DFT results

Within DFT-PBEsol, perovskite SrTiO$_{3}$ with 2 substitutional Y_Ti and 1 V_O in 8 formula units (lowest arrangement found, stress-free, space group P1, pseudocubic axes a ≤ b ≤ c) (remark: not checked against measurements; the cell is polar, so this may be a frozen ferroelectric's response; omits the quantum motion that keeps real SrTiO3 non-polar; includes local shifts around the defects) is found to have an ionic polarization from formal charges of 14.6 μC/cm². Within DFT-PBEsol, TiO$_{2}$ in the rutile structure with Al on 1 of the Ti sites and H on 1 of the interstitial sites in 8 formula units (lowest arrangement found, (110) film at -2% biaxial strain, space group P1, the ideal rutile cell's axes a ≤ b) (remark: not checked against measurements; the cell is polar, so this may be a frozen ferroelectric's response; undoped rutile TiO2 comes out much too soft; includes local shifts around the defects) is found to have an ionic polarization from formal charges of 15.5 μC/cm². Within DFT (LDA), Ba-alloyed SrTiO$_{3}$ perovskite with 4 Ba on the Sr sublattice per 8 formula units (one quasi-random cell, (001) film at -1% biaxial strain, space group P42mc, pseudocubic axes a ≤ b) (remark: not checked against measurements; for one orientation of the dopants; the cell is polar, so this may be a frozen ferroelectric's response; omits the quantum motion that keeps real SrTiO3 non-polar; includes local shifts around the defects) is found to have an ionic polarization from formal charges of 16.7 μC/cm². Ba-alloyed SrTiO$_{3}$ perovskite with 1 Ba on the Sr sublattice per 4 formula units ((001) film clamped to the lattice of SrVO3, space group Cmm2, pseudocubic axes a ≤ b) was studied in DFT-PBEsol (remark: not checked against measurements; for one orientation of the dopants; the cell is polar, so this may be a frozen ferroelectric's response; omits the quantum motion that keeps real SrTiO3 non-polar; includes local shifts around the defects), where its ionic polarization from formal charges equals 25.9 μC/cm². oxygen-deficient Y-doped rutile TiO$_{2}$ (2 Ti-site Y and 1 O vacancy in 8 f.u.) (lowest arrangement found, (101) film clamped to the lattice of RuO2, space group P1, the ideal rutile cell's axes) was studied in r2SCAN+rVV10 (remark: not checked against measurements; the rutile cell is partly reconstructed; the cell is polar, so this may be a frozen ferroelectric's response; undoped rutile TiO2 comes out much too soft; includes local shifts around the defects), where its ionic polarization from formal charges equals 30.3 μC/cm². perovskite BaTiO3 with 2 Ta for Ti and 1 Ba vacancy in 8 formula units (lowest arrangement found, stress-free, space group Cm, pseudocubic axes a ≤ b ≤ c) was studied in DFT-PBEsol (remark: not checked against measurements; the cell is polar, so this may be a frozen ferroelectric's response; includes local shifts around the defects), where its ionic polarization from formal charges equals 16.9 μC/cm². a (001)-oriented SrTiO$_{3}$/CaTiO$_{3}$ perovskite superlattice (1 and 1 cation planes in turn, stress-free, space group Pmc21, pseudocubic axes a ≤ b) was studied in r2SCAN+rVV10 (remark: not checked against measurements; the cell is polar, so this may be a frozen ferroelectric's response; omits the quantum motion that keeps real SrTiO3 non-polar), where its ionic polarization from formal charges equals 15.7 μC/cm². Within DFT-PBEsol, the perovskite phase of KNbO$_{3}$ (stress-free, space group R3m, pseudocubic axes a ≤ b ≤ c) (remark: not checked against measurements; the cell is polar, so this may be a frozen ferroelectric's response; one mode may be slightly unstable) is found to have an ionic polarization from formal charges of 24.9 μC/cm². anatase TiO2 with 1 La for Ti and 1 F for O in 16 formula units (lowest arrangement found, stress-free, space group Pm, the ideal anatase cell's axes a ≤ b) was studied in r2SCAN+rVV10 (remark: not checked against measurements; the cell is polar, so this may be a frozen ferroelectric's response; includes local shifts around the defects), where its ionic polarization from formal charges equals 2.9 μC/cm². Within r2SCAN+rVV10, oxygen-deficient Zn-doped rutile TiO$_{2}$ (1 Ti-site Zn and 1 O vacancy in 12 f.u.) (lowest arrangement found, stress-free, space group Pm, the ideal rutile cell's axes a ≤ b) (remark: not checked against measurements; the cell is polar, so this may be a frozen ferroelectric's response; undoped rutile TiO2 comes out much too soft; includes local shifts around the defects) is found to have an ionic polarization from formal charges of 10.4 μC/cm². perovskite SrTiO3 with 1 La for Sr and 1 Al for Ti in 8 formula units (one quasi-random cell, stress-free, space group P1, pseudocubic axes a ≤ b ≤ c) was studied in r2SCAN+rVV10 (remark: not checked against measurements; the cell is polar, so this may be a frozen ferroelectric's response; omits the quantum motion that keeps real SrTiO3 non-polar; includes local shifts around the defects), where its ionic polarization from formal charges equals 1.7 μC/cm². perovskite SrTiO3 with 1 La for Sr and 1 N for O in 4 formula units (lowest arrangement found, stress-free, space group P1, pseudocubic axes a ≤ b ≤ c) was studied in DFT-PBEsol (remark: not checked against measurements; the cell is polar, so this may be a frozen ferroelectric's response; omits the quantum motion that keeps real SrTiO3 non-polar; includes local shifts around the defects), where its ionic polarization from formal charges equals 10.2 μC/cm². the perovskite phase of SrTiO$_{3}$ ((001) film at +0.5% biaxial strain, space group Ima2, pseudocubic axes a ≤ b) was studied in DFT-PBEsol (remark: not checked against measurements; the cell is polar, so this may be a frozen ferroelectric's response; its symmetry isn't settled; omits the quantum motion that keeps real SrTiO3 non-polar), where its ionic polarization from formal charges equals 15.5 μC/cm². a perovskite BaTiO$_{3}$ supercell of 8 formula units with 1 Ba replaced by Ti and another 1 Ba removed (lowest arrangement found, stress-free, space group Pm, pseudocubic axes a ≤ b ≤ c) was studied in DFT (LDA) (remark: not checked against measurements; the cell is polar, so this may be a frozen ferroelectric's response; includes local shifts around the defects), where its ionic polarization from formal charges equals 54.9 μC/cm². oxygen-deficient Al-doped rutile TiO$_{2}$ (2 Ti-site Al and 1 O vacancy in 24 f.u.) (lowest arrangement found, stress-free, space group Amm2, the ideal rutile cell's axes a ≤ b) was studied in r2SCAN+rVV10 (remark: not checked against measurements; functionals disagree on whether it's polar; the cell is polar, so this may be a frozen ferroelectric's response; undoped rutile TiO2 comes out much too soft; includes local shifts around the defects), where its ionic polarization from formal charges equals 2.5 μC/cm². Within r2SCAN+rVV10, SrTiO$_{3}$ perovskite (1 Sc replacing Ti, 1 H interstitial, 8-f.u. cell) (lowest arrangement found, stress-free, space group P1, pseudocubic axes a ≤ b ≤ c) (remark: not checked against measurements; the cell is polar, so this may be a frozen ferroelectric's response; omits the quantum motion that keeps real SrTiO3 non-polar; includes local shifts around the defects) is found to have an ionic polarization from formal charges of 11.4 μC/cm². Within r2SCAN+rVV10, rutile TiO$_{2}$ with 1 Ti replaced by Sc and 1 by V in a supercell of 8 formula units (lowest arrangement found, stress-free, space group P1, the ideal rutile cell's axes a ≤ b) (remark: not checked against measurements; the cell is polar, so this may be a frozen ferroelectric's response; undoped rutile TiO2 comes out much too soft; includes local shifts around the defects) is found to have an ionic polarization from formal charges of 15.5 μC/cm². layered perovskite Sr$_{3}$Ti$_{2}$O$_{7}$ (Ruddlesden-Popper type) with Ca occupying 1 of the Sr sites in every 2 formula units (stress-free, space group P1, the ideal Ruddlesden-Popper cell's axes a ≤ b) was studied in DFT-PBEsol (remark: not checked against measurements; the cell is polar, so this may be a frozen ferroelectric's response; includes local shifts around the defects), where its ionic polarization from formal charges equals 5.5 μC/cm². an anatase cell of 16 TiO$_{2}$ units with 1 Ba and 2 Ta occupying Ti positions (lowest arrangement found, stress-free, space group P1, the ideal anatase cell's axes a ≤ b) was studied in DFT-PBEsol (remark: not checked against measurements; the cell is polar, so this may be a frozen ferroelectric's response; includes local shifts around the defects), where its ionic polarization from formal charges equals 4.2 μC/cm². Within r2SCAN+rVV10, Ba-alloyed SrTiO$_{3}$ perovskite with 3 Ba on the Sr sublattice per 4 formula units (lowest arrangement found, (110) film at +2% biaxial strain, space group Pm, pseudocubic axes a ≤ b) (remark: not checked against measurements; for one orientation of the dopants; the cell is polar, so this may be a frozen ferroelectric's response; omits the quantum motion that keeps real SrTiO3 non-polar; includes local shifts around the defects) is found to have an ionic polarization from formal charges of 28.0 μC/cm². Within r2SCAN+rVV10, perovskite BaTiO$_{3}$ with 1 substitutional Ba_Ti and 1 V_O in 8 formula units (lowest arrangement found, stress-free, space group Cm, pseudocubic axes a ≤ b ≤ c) (remark: not checked against measurements; an anion lies between two sites, so this means little; the cell is polar, so this may be a frozen ferroelectric's response; includes local shifts around the defects) is found to have an ionic polarization from formal charges of 33.9 μC/cm². TiO$_{2}$ in its rutile form ((111) film clamped to the lattice of RuO2, space group C2/m, the ideal rutile cell's axes a ≤ b) was studied in r2SCAN+rVV10 (remark: not checked against measurements; undoped rutile TiO2 comes out much too soft), where its ionic polarization from formal charges equals 0.0 μC/cm². Within DFT-PBEsol, (Al, F) co-doped rutile TiO$_{2}$ with 1 Al replacing Ti and 1 F replacing O in 8 formula units (lowest arrangement found, (001) film at +2% biaxial strain, space group Cm, the ideal rutile cell's axes a ≤ b) (remark: not checked against measurements; the cell is polar, so this may be a frozen ferroelectric's response; undoped rutile TiO2 comes out much too soft; includes local shifts around the defects) is found to have an ionic polarization from formal charges of 11.1 μC/cm². TiO$_{2}$ (rutile phase, 8-f.u. supercell, 4 Ti replaced with Si) (one quasi-random cell, stress-free, space group Cm, the ideal rutile cell's axes a ≤ b) was studied in DFT (LDA) (remark: not checked against measurements; the cell is polar, so this may be a frozen ferroelectric's response; undoped rutile TiO2 comes out much too soft; includes local shifts around the defects), where its ionic polarization from formal charges equals 10.6 μC/cm².